Computed values

Task: estimate the RPBE ΔSCF on r2SCAN+rVV10 geometries result for a surface Ti atom (bonded to 2 H and 8 Si, and to B of the adsorbate; level with the adsorbate-free surface's top heavy atom) beside intact adsorbed B2H6 on clean (001) face of TiSi2 in the C54 structure (coverage 0.64 per nm²) (remark: its lab check passed, but had no case like this; the thin slab distorts; the surface is metastable, as it has a lower form; at best metastable, as a reacted form is lower).
Answer: binding energy offset of the titanium 2p3/2 photoemission peak from the substrate's own peak 0.44 eV

Task: estimate the RPBE ΔSCF on r2SCAN+rVV10 geometries result for a surface Ti atom (bonded to 5 N and H; 0.1 Å below the adsorbate-free surface's top heavy atom) beside intact adsorbed Ta(NMe2)5 on clean TiN(100) surface (coverage 0.86 per nm²) (remark: its lab check passed, but had no case like this).
Answer: binding energy offset of the titanium 2p3/2 photoemission peak from the substrate's own peak -0.02 eV